Simulation summary

- Cs2 Pd1 Sb2(010) (space group No. 63), Cs-terminated, with CsSb2 beneath: r2SCAN+rVV10 surface energy 0.25 J/m2
- B1 Ba1 Bi1 S4(20-1) (space group No. 12), Ba-terminated, with S beneath, from the bulk band edges: HSE06 ionization energy 5.49 eV
- O9 S2 Tl1 V1 (space group No. 19), Cr at the vanadium position (Cr_V): DD-RSH-CAM (remark: further charges may be stable) transition level above valence band (0/-1) 3.59 eV, transition level below conduction band (0/-1) 0.65 eV
- F6 Mg1 Rh1(01-12) (space group No. 148), terminated by half a layer of F, with 2 F and MgRh beneath: r²SCAN outer atoms move out from slab middle (F) 0.08 Å
- Ni1 O11 P4(10-1) (space group No. 14), terminated by half a layer of O, with half a layer of O, PO, P, PO, half a layer of O, 2 O, half a layer of O, 2 O, O, P, Ni, Ni, P, O, 2 O, 2 O, 2 O, 2 O, PO, P, PO, PO, P, PO, 2 O, 2 O, 2 O and 2 O beneath, from the bulk band edges: HSE06 electron affinity 3.69 eV
- C1 Cu1 Li1 O3 (space group No. 14), F at the O position (F_O), crystallographic site 4e, x/a = 0.15, y/b = 0.24, z/c = 0.45: HSE06 (remark: further charges may be stable) transition level above valence band (+1/-1) 1.20 eV, transition level below conduction band (+1/-1) 2.36 eV
- α-Al2O3 (space group R-3c), Fe on Al's site: r2SCAN with HSE06 band edges emission width at 300 K (hole capture at charge -1) 0.76 eV
- Pt3 Se8 Ta2 (space group No. 55), Pt antisite on the Ta site (Pt_Ta), under the most favorable growth conditions for the defect: r2SCAN with HSE06 band edges formation energy with Fermi level at valence band top (charge +3) 2.03 eV, formation energy with Fermi level at valence band top (charge +2) 1.62 eV, formation energy with Fermi level at valence band top (charge +1) 1.84 eV, formation energy with Fermi level at valence band top (charge 0) 2.35 eV, formation energy with Fermi level at valence band top (charge -1) 3.21 eV, formation energy with Fermi level at valence band top (charge -2) 4.50 eV
- epsilon-GaSe, N at the Se position (N_Se), 2i site at (2/3, 1/3, 0.15): r2SCAN+rVV10 with HSE06 band edges unpaired electrons (charge 0) 1, unpaired electrons (charge -1) 0.00
- MnInO3 (space group P63/mmc), (10-10) surface, ending in MnO2 over In2O2: r2SCAN+U filled surface states above valence top 0.19 eV, tensile surface stress averaged over directions 1.0 N/m
- La1 Ru2 Si2(101) (space group No. 139), Si-terminated, with Ru beneath: r²SCAN work function 4.59 eV
- PtGaO2 (space group R-3m), (10-11) surface, ending in half a plane of Pt over O: r²SCAN work function 5.80 eV